Simulation summary

r²SCAN+rVV10, from the elastic constants gives ZrScTlS6 (C2/m) a longitudinal sound speed of a polycrystal of 4.45 km/s, a shear sound speed of a polycrystal of 2.48 km/s and a Debye temperature from the elastic constants of 290 K.

PBEsol, from the elastic constants gives NiHfS2 (P3m1) a longitudinal sound speed of a polycrystal of 5.24 km/s, a shear sound speed of a polycrystal of 2.76 km/s and a Debye temperature from the elastic constants of 360 K.

PBEsol, from the elastic constants predicts that CdPoO3 (Pna21) has a longitudinal sound speed of a polycrystal of 3.98 km/s, a shear sound speed of a polycrystal of 1.95 km/s and a Debye temperature from the elastic constants of 266 K.

r²SCAN, from the elastic constants predicts that ZrSrSiO5 (C2/c) has a longitudinal sound speed of a polycrystal of 6.62 km/s, a shear sound speed of a polycrystal of 3.56 km/s and a Debye temperature from the elastic constants of 481 K.